Simulation summary

zinc cadmium mercury selenide (Zn2CdHgSe4) (P-42m, no. 111) | r2SCAN meta-GGA | calculated VBM–CBM gap: 0.69 eV
Rb-Ga compound RbGa3 (I-4m2, no. 119) | DFT (PBEsol) (remark: doubtful: the k-points may have missed a band edge, or a crossing of bands) | calculated VBM–CBM gap: 0.27 eV